Relaxed structures from a DFT study of Mo(CO)6 adsorbed on aminated monoclinic HfO2(001), with 3.8 bridging NH2 and 3.8 bridging OH per nm²

They can include metastable forms and reference structures, such as a clean host or a free molecule. Learned potentials proposed many of the starting structures, and made any amorphous part.

A slab (C6H24Hf32MoN8O70), relaxed in r2SCAN+rVV10 with the first 40 atoms held:
141
Lattice="10.179 0 0 0 10.3684 0 0 0 33" pbc="T T F"
H 4.284 1.05 5.001
H 9.373 1.047 5
H 4.287 6.232 5
H 9.374 6.232 5.001
H 3.098 2.048 5.49
H 8.188 2.046 5.488
H 3.101 7.231 5.486
H 8.187 7.23 5.488
N 3.767 1.36 5.815
N 8.857 1.359 5.814
N 3.769 6.543 5.813
N 8.856 6.543 5.814
O 4.429 3.962 6.258
O 9.518 3.962 6.258
O 4.428 9.146 6.258
O 9.518 9.146 6.258
H 0.518 0.019 6.366
H 5.608 0.019 6.365
H 0.519 5.203 6.365
H 5.607 5.203 6.369
O 1.145 0.739 6.639
O 6.234 0.739 6.64
O 1.146 5.925 6.638
O 6.234 5.923 6.642
Hf 2.993 4.974 7.156
Hf 8.082 4.974 7.157
Hf 2.992 10.159 7.157
Hf 8.082 10.158 7.157
Hf 5.071 2.413 7.383
Hf 10.161 2.412 7.382
Hf 5.071 7.597 7.383
Hf 10.16 7.596 7.383
O 1.775 3.385 7.637
O 6.864 3.384 7.637
O 1.775 8.568 7.637
O 6.864 8.569 7.637
O 3.574 1.24 8.471
O 8.664 1.239 8.471
O 3.574 6.424 8.47
O 8.663 6.423 8.471
O 4.038 3.897 8.774
O 9.128 3.897 8.774
O 4.038 9.082 8.776
O 9.128 9.081 8.775
O 0.783 1.689 9.327
O 5.872 1.69 9.328
O 0.783 6.873 9.327
O 5.871 6.874 9.328
Hf 2.464 2.776 9.657
Hf 7.554 2.775 9.656
Hf 2.463 7.96 9.657
Hf 7.553 7.96 9.657
Hf 4.699 0.223 10.111
Hf 9.789 0.223 10.111
Hf 4.697 5.408 10.11
Hf 9.787 5.407 10.11
O 1.319 4.297 10.371
O 6.408 4.299 10.369
O 1.321 9.483 10.371
O 6.411 9.484 10.37
O 3.128 1.333 11.048
O 8.218 1.333 11.047
O 3.127 6.518 11.047
O 8.218 6.518 11.046
O 3.623 3.84 11.332
O 8.713 3.839 11.33
O 3.626 9.025 11.335
O 8.716 9.024 11.332
O 0.342 0.87 12.015
O 5.432 0.87 12.014
O 0.341 6.054 12.013
O 5.43 6.055 12.013
Hf 2.056 4.949 12.27
Hf 7.146 4.95 12.266
Hf 2.059 10.134 12.273
Hf 7.148 10.134 12.27
Hf 4.285 2.4 12.722
Hf 9.377 2.401 12.72
Hf 4.288 7.586 12.723
Hf 9.381 7.588 12.72
O 0.889 3.471 13.038
O 5.978 3.471 13.035
O 0.899 8.648 13.033
O 5.987 8.647 13.031
O 2.708 1.278 13.614
O 7.8 1.278 13.612
O 2.711 6.461 13.613
O 7.801 6.464 13.608
O 3.185 3.938 13.903
O 8.274 3.941 13.898
O 3.193 9.127 13.911
O 8.283 9.128 13.905
O 4.959 1.817 14.746
O 10.044 1.82 14.752
O 4.965 6.993 14.751
O 10.056 6.997 14.751
Hf 1.674 2.755 14.99
Hf 6.763 2.758 14.979
Hf 1.684 7.94 14.987
Hf 6.769 7.936 14.979
Hf 3.75 0.219 15.243
Hf 8.844 0.215 15.236
Hf 3.751 5.392 15.229
Hf 8.842 5.398 15.221
O 0.52 4.45 15.703
O 5.613 4.447 15.702
O 0.524 9.624 15.681
O 5.614 9.625 15.682
H 1.144 5.167 15.993
H 6.236 5.166 15.989
H 1.136 10.344 15.992
H 6.236 10.353 15.954
O 2.296 1.22 16.135
O 7.377 1.212 16.127
O 2.318 6.406 16.142
O 7.406 6.403 16.136
N 2.98 3.817 16.56
N 8.07 3.815 16.552
N 2.98 9.006 16.569
N 8.065 8.998 16.558
H 3.639 3.119 16.882
H 8.762 3.146 16.868
H 3.64 8.31 16.895
H 8.722 8.302 16.893
H 2.457 4.121 17.373
H 7.569 4.142 17.37
H 2.454 9.314 17.38
H 7.508 9.279 17.355
O 9.715 1.068 17.983
O 4.992 1.336 17.954
C 8.839 1.063 18.721
C 5.868 1.267 18.686
O 7.032 8.303 20.016
Mo 7.341 1.116 20.114
C 7.541 3.161 20.144
O 7.666 4.295 20.145
C 7.148 9.437 20.054
C 8.761 0.933 21.588
C 5.882 1.228 21.56
O 9.546 0.823 22.408
O 5.08 1.298 22.369

A slab (C6H24Hf32MoN8O70), relaxed in r2SCAN+rVV10 with the first 40 atoms held:
141
Lattice="10.179 0 0 0 10.3684 0 0 0 33" pbc="T T F"
H 4.284 1.05 5.001
H 9.373 1.047 5
H 4.287 6.232 5
H 9.374 6.232 5.001
H 3.098 2.048 5.49
H 8.188 2.046 5.488
H 3.101 7.231 5.486
H 8.187 7.23 5.488
N 3.767 1.36 5.815
N 8.857 1.359 5.814
N 3.769 6.543 5.813
N 8.856 6.543 5.814
O 4.429 3.962 6.258
O 9.518 3.962 6.258
O 4.428 9.146 6.258
O 9.518 9.146 6.258
H 0.518 0.019 6.366
H 5.608 0.019 6.365
H 0.519 5.203 6.365
H 5.607 5.203 6.369
O 1.145 0.739 6.639
O 6.234 0.739 6.64
O 1.146 5.925 6.638
O 6.234 5.923 6.642
Hf 2.993 4.974 7.156
Hf 8.082 4.974 7.157
Hf 2.992 10.159 7.157
Hf 8.082 10.158 7.157
Hf 5.071 2.413 7.383
Hf 10.161 2.412 7.382
Hf 5.071 7.597 7.383
Hf 10.16 7.596 7.383
O 1.775 3.385 7.637
O 6.864 3.384 7.637
O 1.775 8.568 7.637
O 6.864 8.569 7.637
O 3.574 1.24 8.471
O 8.664 1.239 8.471
O 3.574 6.424 8.47
O 8.663 6.423 8.471
O 4.039 3.897 8.773
O 9.128 3.897 8.775
O 4.038 9.082 8.774
O 9.127 9.081 8.776
O 0.783 1.689 9.327
O 5.872 1.689 9.328
O 0.782 6.873 9.327
O 5.872 6.875 9.328
Hf 2.465 2.776 9.656
Hf 7.553 2.776 9.658
Hf 2.464 7.959 9.656
Hf 7.553 7.96 9.658
Hf 4.699 0.222 10.11
Hf 9.787 0.223 10.111
Hf 4.699 5.407 10.11
Hf 9.786 5.407 10.11
O 1.32 4.3 10.366
O 6.411 4.3 10.37
O 1.319 9.482 10.369
O 6.41 9.482 10.372
O 3.129 1.332 11.046
O 8.217 1.333 11.048
O 3.129 6.517 11.045
O 8.216 6.518 11.049
O 3.625 3.839 11.328
O 8.714 3.84 11.333
O 3.625 9.024 11.331
O 8.714 9.024 11.335
O 0.339 0.868 12.014
O 5.432 0.869 12.013
O 0.339 6.054 12.014
O 5.431 6.054 12.015
Hf 2.055 4.948 12.265
Hf 7.149 4.951 12.272
Hf 2.054 10.13 12.268
Hf 7.149 10.134 12.274
Hf 4.287 2.4 12.716
Hf 9.377 2.401 12.723
Hf 4.288 7.586 12.721
Hf 9.376 7.585 12.725
O 0.896 3.461 13.026
O 5.983 3.466 13.03
O 0.893 8.648 13.034
O 5.982 8.655 13.039
O 2.71 1.273 13.608
O 7.8 1.279 13.616
O 2.709 6.46 13.608
O 7.799 6.464 13.617
O 3.188 3.936 13.895
O 8.279 3.945 13.908
O 3.186 9.12 13.901
O 8.28 9.128 13.911
O 4.961 1.813 14.745
O 10.055 1.813 14.749
O 4.958 7.004 14.752
O 10.051 6.997 14.753
Hf 1.684 2.747 14.977
Hf 6.762 2.757 14.979
Hf 1.679 7.936 14.987
Hf 6.766 7.946 14.991
Hf 3.755 0.207 15.225
Hf 8.843 0.216 15.243
Hf 3.752 5.395 15.218
Hf 8.835 5.406 15.241
O 0.521 4.434 15.678
O 5.606 4.449 15.687
O 0.528 9.628 15.686
O 5.615 9.637 15.702
H 1.14 5.157 15.962
H 6.228 5.171 15.977
H 1.143 10.342 15.996
H 6.237 10.358 15.991
O 2.331 1.224 16.139
O 7.393 1.226 16.14
O 2.315 6.399 16.137
O 7.379 6.404 16.139
N 2.974 3.821 16.551
N 8.053 3.822 16.558
N 2.982 8.999 16.559
N 8.074 9.002 16.567
H 3.631 3.136 16.906
H 8.694 3.1 16.86
H 3.646 8.306 16.884
H 8.74 8.309 16.888
H 2.445 4.159 17.345
H 7.512 4.101 17.368
H 2.459 9.306 17.371
H 7.551 9.303 17.381
O 10.113 1.418 17.973
O 9.938 6.148 18.007
C 0.066 2.281 18.711
C 10.117 5.275 18.724
C 2.238 3.861 19.95
O 3.376 3.899 19.882
Mo 0.187 3.78 20.112
C 8.323 3.67 20.288
O 7.188 3.6 20.378
C 0.386 2.346 21.57
C 0.242 5.231 21.564
O 0.493 1.557 22.388
O 0.267 6.034 22.375

A slab (C6H24Hf32MoN8O70), relaxed in r2SCAN+rVV10 with the first 40 atoms held:
141
Lattice="10.179 0 0 0 10.3684 0 0 0 33" pbc="T T F"
H 4.284 1.05 5.001
H 9.373 1.047 5
H 4.287 6.232 5
H 9.374 6.232 5.001
H 3.098 2.048 5.49
H 8.188 2.046 5.488
H 3.101 7.231 5.486
H 8.187 7.23 5.488
N 3.767 1.36 5.815
N 8.857 1.359 5.814
N 3.769 6.543 5.813
N 8.856 6.543 5.814
O 4.429 3.962 6.258
O 9.518 3.962 6.258
O 4.428 9.146 6.258
O 9.518 9.146 6.258
H 0.518 0.019 6.366
H 5.608 0.019 6.365
H 0.519 5.203 6.365
H 5.607 5.203 6.369
O 1.145 0.739 6.639
O 6.234 0.739 6.64
O 1.146 5.925 6.638
O 6.234 5.923 6.642
Hf 2.993 4.974 7.156
Hf 8.082 4.974 7.157
Hf 2.992 10.159 7.157
Hf 8.082 10.158 7.157
Hf 5.071 2.413 7.383
Hf 10.161 2.412 7.382
Hf 5.071 7.597 7.383
Hf 10.16 7.596 7.383
O 1.775 3.385 7.637
O 6.864 3.384 7.637
O 1.775 8.568 7.637
O 6.864 8.569 7.637
O 3.574 1.24 8.471
O 8.664 1.239 8.471
O 3.574 6.424 8.47
O 8.663 6.423 8.471
O 4.038 3.897 8.774
O 9.127 3.897 8.775
O 4.039 9.082 8.774
O 9.127 9.081 8.775
O 0.783 1.689 9.326
O 5.872 1.69 9.328
O 0.782 6.873 9.327
O 5.872 6.874 9.328
Hf 2.464 2.775 9.656
Hf 7.553 2.776 9.658
Hf 2.464 7.96 9.655
Hf 7.553 7.961 9.658
Hf 4.699 0.223 10.111
Hf 9.787 0.223 10.11
Hf 4.699 5.407 10.11
Hf 9.786 5.407 10.111
O 1.318 4.297 10.37
O 6.409 4.298 10.372
O 1.319 9.483 10.367
O 6.41 9.484 10.371
O 3.129 1.333 11.046
O 8.216 1.333 11.049
O 3.128 6.517 11.045
O 8.216 6.518 11.048
O 3.624 3.839 11.331
O 8.713 3.84 11.334
O 3.625 9.024 11.329
O 8.714 9.024 11.335
O 0.34 0.871 12.013
O 5.431 0.87 12.016
O 0.339 6.054 12.013
O 5.431 6.054 12.013
Hf 2.054 4.946 12.268
Hf 7.148 4.95 12.272
Hf 2.055 10.132 12.266
Hf 7.149 10.136 12.272
Hf 4.286 2.401 12.721
Hf 9.376 2.401 12.724
Hf 4.287 7.584 12.716
Hf 9.377 7.586 12.724
O 0.89 3.467 13.037
O 5.979 3.471 13.039
O 0.895 8.646 13.028
O 5.984 8.65 13.031
O 2.706 1.275 13.61
O 7.799 1.28 13.617
O 2.711 6.458 13.607
O 7.799 6.463 13.616
O 3.184 3.935 13.901
O 8.278 3.943 13.908
O 3.188 9.121 13.897
O 8.28 9.13 13.911
O 4.963 6.997 14.745
O 10.056 6.994 14.748
O 4.954 1.82 14.752
O 10.05 1.813 14.751
Hf 1.677 2.753 14.988
Hf 6.763 2.761 14.988
Hf 1.684 7.931 14.978
Hf 6.763 7.942 14.979
Hf 3.75 0.211 15.221
Hf 8.834 0.223 15.245
Hf 3.756 5.391 15.223
Hf 8.842 5.399 15.239
O 0.526 4.445 15.694
O 5.616 4.454 15.702
O 0.519 9.616 15.683
O 5.604 9.633 15.686
H 1.144 5.16 15.999
H 6.238 5.174 15.993
H 1.14 10.34 15.965
H 6.226 10.357 15.974
O 2.312 1.215 16.139
O 7.37 1.218 16.136
O 2.333 6.406 16.136
O 7.4 6.413 16.142
N 2.984 3.815 16.558
N 8.073 3.817 16.563
N 2.974 9.002 16.553
N 8.051 9.009 16.562
H 3.648 3.122 16.882
H 8.741 3.126 16.884
H 3.633 8.317 16.903
H 8.686 8.284 16.867
H 2.444 9.334 17.35
H 2.463 4.122 17.371
H 7.55 4.116 17.378
H 7.503 9.287 17.369
O 9.889 1.087 17.905
O 0.053 6.772 18.035
C 10.071 0.257 18.672
C 0.148 7.657 18.751
O 3.341 9.574 19.94
C 2.211 9.429 19.992
Mo 0.168 9.197 20.115
C 8.309 8.973 20.233
O 7.178 8.839 20.283
C 0.085 0.31 21.535
C 0.421 7.807 21.61
O 0.025 1.127 22.329
O 0.559 7.04 22.444

A slab (C6H24Hf32MoN8O70), relaxed in r2SCAN+rVV10 with the first 40 atoms held:
141
Lattice="10.179 0 0 0 10.3684 0 0 0 33" pbc="T T F"
H 4.284 1.05 5.001
H 9.373 1.047 5
H 4.287 6.232 5
H 9.374 6.232 5.001
H 3.098 2.048 5.49
H 8.188 2.046 5.488
H 3.101 7.231 5.486
H 8.187 7.23 5.488
N 3.767 1.36 5.815
N 8.857 1.359 5.814
N 3.769 6.543 5.813
N 8.856 6.543 5.814
O 4.429 3.962 6.258
O 9.518 3.962 6.258
O 4.428 9.146 6.258
O 9.518 9.146 6.258
H 0.518 0.019 6.366
H 5.608 0.019 6.365
H 0.519 5.203 6.365
H 5.607 5.203 6.369
O 1.145 0.739 6.639
O 6.234 0.739 6.64
O 1.146 5.925 6.638
O 6.234 5.923 6.642
Hf 2.993 4.974 7.156
Hf 8.082 4.974 7.157
Hf 2.992 10.159 7.157
Hf 8.082 10.158 7.157
Hf 5.071 2.413 7.383
Hf 10.161 2.412 7.382
Hf 5.071 7.597 7.383
Hf 10.16 7.596 7.383
O 1.775 3.385 7.637
O 6.864 3.384 7.637
O 1.775 8.568 7.637
O 6.864 8.569 7.637
O 3.574 1.24 8.471
O 8.664 1.239 8.471
O 3.574 6.424 8.47
O 8.663 6.423 8.471
O 4.038 3.897 8.774
O 9.128 3.897 8.774
O 4.038 9.082 8.776
O 9.128 9.081 8.775
O 0.783 1.689 9.327
O 5.871 1.69 9.328
O 0.783 6.873 9.327
O 5.871 6.875 9.328
Hf 2.464 2.776 9.657
Hf 7.554 2.775 9.656
Hf 2.463 7.961 9.658
Hf 7.553 7.96 9.657
Hf 4.698 0.223 10.111
Hf 9.789 0.223 10.111
Hf 4.696 5.408 10.11
Hf 9.787 5.407 10.109
O 1.318 4.298 10.371
O 6.408 4.299 10.368
O 1.321 9.483 10.372
O 6.411 9.485 10.368
O 3.128 1.334 11.048
O 8.218 1.333 11.046
O 3.127 6.519 11.047
O 8.217 6.518 11.045
O 3.623 3.84 11.332
O 8.712 3.839 11.329
O 3.625 9.025 11.336
O 8.716 9.024 11.332
O 0.342 0.871 12.015
O 5.431 0.87 12.014
O 0.34 6.055 12.013
O 5.428 6.054 12.013
Hf 2.056 4.949 12.27
Hf 7.145 4.95 12.265
Hf 2.06 10.135 12.275
Hf 7.146 10.133 12.269
Hf 4.284 2.4 12.722
Hf 9.375 2.401 12.72
Hf 4.286 7.586 12.723
Hf 9.381 7.589 12.72
O 0.886 3.471 13.037
O 5.977 3.471 13.034
O 5.989 8.643 13.026
O 0.898 8.65 13.035
O 2.707 1.279 13.616
O 7.797 1.278 13.611
O 2.708 6.462 13.613
O 7.802 6.463 13.607
O 3.183 3.939 13.902
O 8.273 3.941 13.896
O 3.193 9.129 13.914
O 8.282 9.128 13.905
O 4.957 1.819 14.746
O 4.966 6.991 14.75
O 10.039 1.821 14.753
O 10.055 6.999 14.751
Hf 1.67 2.756 14.989
Hf 6.762 2.759 14.977
Hf 1.682 7.943 14.989
Hf 6.769 7.934 14.976
Hf 3.747 0.222 15.249
Hf 8.841 0.214 15.235
Hf 3.749 5.393 15.229
Hf 8.842 5.398 15.219
O 5.611 4.446 15.704
O 0.519 4.452 15.702
O 0.519 9.627 15.687
O 5.614 9.621 15.669
H 6.235 10.348 15.945
H 1.144 5.17 15.992
H 6.234 5.165 15.991
H 1.133 10.349 15.991
O 2.283 1.218 16.134
O 7.375 1.213 16.126
O 2.318 6.408 16.142
O 7.407 6.402 16.135
N 8.071 3.815 16.548
N 2.978 3.816 16.559
N 2.978 9.008 16.572
N 8.062 8.998 16.559
H 3.639 3.118 16.879
H 8.763 3.146 16.864
H 3.637 8.31 16.897
H 8.719 8.304 16.895
H 2.455 4.117 17.372
H 7.572 4.145 17.366
H 2.452 9.315 17.382
H 7.504 9.28 17.357
O 4.907 1.209 17.855
O 9.653 1.109 18.077
C 5.762 1.181 18.616
C 8.745 1.113 18.774
C 7.229 3.203 20.047
O 7.255 4.343 20
Mo 7.18 1.151 20.1
O 7.089 8.322 20.12
C 7.125 9.462 20.117
C 5.651 1.213 21.472
C 8.534 1.141 21.646
O 4.807 1.252 22.239
O 9.278 1.14 22.511
